crystal	space group	case	functional	remark	result
Sc4InN5	C2/m	(100) surface, 18.4 Å film	PBE	-	work function φ 3.03 eV
L10 NiFe	#123	(110) facet, 5.2 Å thick layer	MACE-MPA-0 (machine-learned potential)	-	surface energy γ 2.39 J m-2
Al8 Nb3	#12	(110) facet, 3.5 Å thick layer	PET-OMat-S (machine-learned potential)	-	surface energy γ 1.88 J m-2
C1 N2 Nb6	#164	neutral C vacancy, 36-atom simulation cell, with respect to the elemental phases	PBE	doubtful: it includes the strain energy of another functional's geometry	formation enthalpy 2.67 eV
ordered Mg$_{0.5}$Zn$_{0.5}$O	#156	substitutional Ag impurity at the Zn site (site 1 of 2), on 1 of 8 sublattice sites	PBE	doubtful: it includes the strain energy of another functional's geometry	ΔE$_{sub}$ 4.01 eV
cassiterite (tin dioxide)	-	(100) facet, 9.7 Å thick layer	SevenNet-l3i5 (machine-learned potential)	-	surface energy γ 1.09 J m-2
D019 Ti3Sn	P63/mmc	(0001) surface, 4.7 Å film	PBE	doubtful: it includes the strain energy of another functional's geometry	surface energy γ 1.48 J m-2
Ag1 As1 Ca1	#189	-	PBEsol	-	calculated bandgap energy 0.00 eV
Ag1 As1 Bi1 I1	#160	(11$\bar{2}$0) facet, 8.3 Å thick layer	PBE+D3(BJ)	doubtful: the cells may differ in a second way, such as a distortion that only some of them made, so their differences needn't come from the stated change	electron affinity χ 4.43 eV
SbPO4	P21/m	-	r2SCAN	doubtful: it includes the strain energy of another functional's geometry	formation enthalpy -1.97 eV/atom
dititanium carbide	#227	neutral C vacancy, C-rich limit, 24-atom supercell	PBE	-	formation enthalpy 3.04 eV
ordered Mg$_{0.5}$Zn$_{0.5}$Se	#186	-	PBE	-	electron effective mass 0.13 mₑ
TaWSi4	C2/m	neutral W vacancy, 36-atom cell, from the pure elements	PBE	-	formation enthalpy 3.73 eV
rhombohedral aluminum carbide	#166	neutral C-on-Al antisite defect (4-fold site), -1.5% biaxial (0001) strain, 28-atom supercell, C-rich conditions	PBEsol	-	formation enthalpy 5.23 eV
Mo1 Ta1 W1	#42	(100) facet, 8.0 Å thick layer	EAM (force field)	-	surface energy γ 2.62 J m-2
L12 Cu$_3$Au	-	-	r2SCAN	-	electronic density of states near the Fermi level (within about 0.4 eV) 0.278 states/eV per atom